an O vacancy near the interface of amorphous Y2O3 on amorphous SiO2, 1.3 Å into the amorphous Y2O3 from interface 1, at a site bonded to 4 Y, Fermi level at the VBM of amorphous Y2O3, against O2 molecules by HSE06 (remark: one site in one model; not checked against measurements) → formation energy (charge +1) 2.47 eV, formation energy (charge 0) 6.66 eV
gas-phase dissociative electron attachment e⁻ + NbCl4(OiPr) → NbCl4⁻ + OiPr by PBE0-D3(BJ)//ωB97X-D3(BJ) (remark: not checked against measurements) → thermochemical threshold energy at 0 K 0.73 eV
near-interface V_O–H complex for SiO2 on polar-face 4H-SiC, 5.0 Å into the amorphous SiO2 from interface 1, the Si face (0001) of 4H-SiC against SiO2 by HSE06 (remark: one site in one model; not checked against measurements) → binding energy (positive if bound) relative to interstitial H 4.1 Å into the amorphous SiO2 (Fermi level at the VBM of 4H-SiC) 0.82 eV, binding energy (positive if bound) relative to interstitial H 4.1 Å into the amorphous SiO2 (Fermi level at mid-gap of 4H-SiC) 0.82 eV, binding energy (positive if bound) relative to interstitial H 4.1 Å into the amorphous SiO2 (Fermi level at the CBM of 4H-SiC) 0.71 eV
near-interfacial N_i defect in an a-SiO2/a-InGaZnO4 stack, 1.8 Å into the amorphous InGaZnO4 from interface 2, bonded to 1 Ga + 2 O at charge +3, bonded to 1 In + 1 O + 1 Si + 1 Zn at charge -1, Fermi level at the VBM of amorphous InGaZnO4, against N2 molecules by HSE06 (remark: one site in one model; not checked against measurements) → formation energy (charge +1) 1.34 eV, formation energy (charge 0) 3.25 eV